Computed values

formula	space group	case	theory	result
C6H3Cl2NO2	P21/m	under 6 GPa pressure	r²SCAN+D3(BJ)	longest distance from O to its first shell of neighbours 1.226 Å; change in volume -19.97 %
Bi2InO4F	C2/m	+0.8% (001) biaxial strain	r2SCAN	longest distance from O to its first shell of neighbours 2.489 Å; strain normal to the (001) plane -0.572 %
CuNCO	Cm	+1.2% axial strain in the [010] direction	r2SCAN	longest distance from O to its first shell of neighbours 1.196 Å
C6H14N4O4S2	P-1	at 0.5 GPa	HSE06+D3	longest distance from O to its first shell of neighbours 1.437 Å; change in volume -4.451 %
C28H30O2S2	P-1	under 2 GPa pressure	HSE06+D3	longest distance from O to its first shell of neighbours 1.217 Å; change in volume -11.94 %
C29H23OP	Cc	under 2 GPa pressure	rVV10	longest distance from O to its first shell of neighbours 1.513 Å; change in volume -9.987 %
ferberite (iron(II) tungstate)	-	+2.25% (001) biaxial strain	r2SCAN	longest distance from O to its first shell of neighbours 2.147 Å; strain normal to the (001) plane -1.642 %
KO (dipotassium peroxide)	Cmce	-	HSE06	longest distance from O to its first shell of neighbours 1.492 Å
YAP (yttrium monoaluminate)	-	+3% (100) biaxial strain	r2SCAN	longest distance from O to its first shell of neighbours 1.956 Å; strain normal to the (100) plane -2.297 %
orthorhombic inverse perovskite Ca3SiO	Pnma	-	HSE06	longest distance from O to its first shell of neighbours 2.367 Å
MgVO3	Cmcm	+1.6% (100) biaxial strain	HSE06	longest distance from O to its first shell of neighbours 2.063 Å; strain normal to the (100) plane -0.729 %
CoVO4	Cmmm	+2% (100) biaxial strain	r2SCAN	longest distance from O to its first shell of neighbours 1.937 Å; strain normal to the (100) plane -0.738 %
HfZrMoTiO8	P222	-0.8% uniaxial strain along [010]	HSE06	longest distance from O to its first shell of neighbours 2.156 Å; mean transverse strain 0.207 %
C16H24Cl2N2O4	P-1	+1% biaxial strain in the (001) plane	HSE06+D3	longest distance from O to its first shell of neighbours 1.255 Å; strain normal to the (001) plane -1.026 %
Zn4Si3GeO12	P-1	-	HSE06	longest distance from O to its first shell of neighbours 2.167 Å
AgS2TaO7	Cmcm	-0.8% (100) biaxial strain	r²SCAN+D3(BJ)	longest distance from O to its first shell of neighbours 1.923 Å
Cd2Ge3O8	C2/m	+2.4% axial strain in the [100] direction	r2SCAN	longest distance from O to its first shell of neighbours 2.025 Å; mean transverse strain -0.678 %
C8H7NO2	P21	-	r²SCAN+D3(BJ)	longest distance from O to its first shell of neighbours 1.229 Å
C6H6O7	P212121	at 2 GPa	r²SCAN+D3(BJ)	longest distance from O to its first shell of neighbours 1.423 Å; change in volume -7.457 %
Sr3LaRuZnO8	Amm2	+0.8% biaxial strain in the (100) plane	r2SCAN	longest distance from O to its first shell of neighbours 2.393 Å; strain normal to the (100) plane -0.697 %
anticotunnite lithia	-	under 8 GPa pressure	HSE06	longest distance from O to its first shell of neighbours 2.036 Å; change in volume -7.613 %
ZrO2	Pca21	+3% biaxial strain in the (010) plane	HSE06	longest distance from O to its first shell of neighbours 2.460 Å; strain normal to the (010) plane -1.716 %
SrPbHf2O6	Imm2	+1.5% biaxial strain in the (100) plane	HSE06	longest distance from O to its first shell of neighbours 2.096 Å; strain normal to the (100) plane -0.924 %
Ta2SnO6	C2/c	-1.5% (010) biaxial strain	HSE06	longest distance from O to its first shell of neighbours 2.131 Å; strain normal to the (010) plane 1.255 %